First-principles data

InGa3Te10 in Cm was studied in HSE06+D3, where its average distance from Ga to its 4 nearest neighbors equals 2.658 Å and its average distance from In to its 4 nearest neighbors equals 2.803 Å.

A neutral Ga-on-V antisite (site 1 of 2) in V5RuGa2 in P-4m2 (32-atom cell) was studied in DFT-r2SCAN, where its mean outward relaxation of the nearest neighbours around the defect equals 0.030 Å and its max. displacement of host atoms equals 0.049 Å.

Within DFT-HSE06, a sheet of SnSbTe3 in P21/m (1 layer) is found to have a mean density of states in a window of roughly ±0.2 eV centred on EF of 0.368 states/eV per atom.

Within r2SCAN+D3(BJ), Mg_Bi in demicheleite-(Cl) (BiClS) (1 out of 8) is found to have an a of 8.415 Å, a lattice parameter b of 3.984 Å, a c of 9.048 Å, a ⟨d⟩ from the doped site to its 5 NNs of 2.581 Å and a change in cell volume per atom of -1.947 %.

Within DFT-HSE06, the (100) facet of intermetallic Ba2Sr6Ca in C2/m (film 12.5 angstroms in thickness) (remark: doubtful) is found to have a mean density of states in a window of roughly ±0.2 eV centred on EF of 1.208 states/eV per atom.

A sheet of Al2S2Se in C2/m (2 layers) was studied in r2SCAN+D4, where its electron affinity equals 3.49 eV.

Within DFT-r2SCAN, Mo_Mn in Hf2MnB2 (hafnium manganese boride) in P4/mbm (1 out of 6) is found to have a substitution energy E_sub of 0.07 eV.

Within DFT-r2SCAN, the (11-20) facet of intermetallic BaZnAl2 in R-3m (film 4.3 angstroms in thickness) is found to have a work function of 3.39 eV.